Calculated properties

Within DFT-HSE06, Cu2CdZrS2Se2 (Fmm2, #42) is found to have a ΔEf of -0.85 eV/atom.
Within DFT-r2SCAN, ZrHf3C4 (Pmmm, #47) is found to have a ΔEf of -1.12 eV/atom.
Within r²SCAN+D3(BJ), AlInN2 (P-4m2, #115) (uniaxially strained by +3% along [100]) is found to have a lowest q = 0 optical phonon frequency ν_opt (minus sign if imaginary) of 213.8 cm⁻¹, an average ε∞ of 5.690 and an isotropically averaged refractive index n(λ → ∞) of 2.385.
Zr2MoAg (P4/mmm, #123) was studied in DFT-PBEsol, where its mean atomic volume equals 18.8 A^3/atom.
Ge5SSeTe3 (Cm, #8) was studied in HISS+SOC, where its computed bandgap energy equals 0.64 eV.
Within DFT-r2SCAN, CaAuSi3 (I4mm, #107) is found to have a computed bandgap energy of 0.00 eV.
Within DFT-PBEsol, InGaSSe2 (Cc, #9) (biaxially strained by -1.5% in the (010) plane, cell otherwise fixed) (remark: without LO-TO splitting) is found to have a highest Γ-point phonon frequency of 372 cm⁻¹.
BaSrF2 (C2/m, #12) was studied in r²SCAN+SOC, where its mean atomic volume equals 28.4 A^3/atom.
Within DFT-PBEsol, KNaTl2I4 (P2/m, #10) (uniaxially strained by -3% along [100]) is found to have a lowest q = 0 optical phonon frequency ν_opt (minus sign if imaginary) of 19.19 cm⁻¹, an average ε∞ of 4.413 and an isotropically averaged refractive index n(λ → ∞) of 2.101.
Within PET-OMAD-S (machine-learned potential), Cd3Zn2Te5 (I-4m2) is found to have a shear modulus (VRH average) of 17.22 GPa, an aggregate Young's modulus Y (VRH) of 45.49 GPa, an elastic tensor component C11 of 68.42 GPa, an elastic tensor component C12 of 22.04 GPa, an elastic tensor component C13 of 35.83 GPa and an elastic tensor component C33 of 57.78 GPa.
Within PET-OMat-S (machine-learned potential), Ta2Pt (I4/mmm) is found to have a lowest q = 0 optical phonon frequency ν_opt (minus sign if imaginary) of 87.94 cm⁻¹.
ZnCN2 (I-42d, #122) (at 4 gigapascals) was studied in DFT-HSE06, where its lowest q = 0 optical phonon frequency ν_opt (minus sign if imaginary) equals 52.73 cm⁻¹.
CoAs2 (P21/c, #14) (uniaxially strained by +0.5% along [010]) was studied in DFT-r2SCAN, where its strain energy equals 0.381 meV atom⁻¹ and its stress along the uniaxial loading direction (positive for tension) equals 1.600 GPa.
Within AFQMC, RbBr (P63/mmc, #194) is found to have a cohesive energy of 3.076 eV/atom. In the lab, RbBr (Fm-3m) shows a cohesive energy of 3.05 eV per atom.
CdAc2O4 (I4/mmm, #139) (lattice fixed to that of MgAc2O4) was studied in DFT-r2SCAN, where its nearest-neighbor distance averaged over all atoms equals 2.189 Å and its mean distance between the cadmium site and the 4 closest atoms equals 1.977 Å.
Within DFT-PBEsol, Ba2CdO3 (P-3m1, #164) is found to have a computed bandgap energy of 1.79 eV.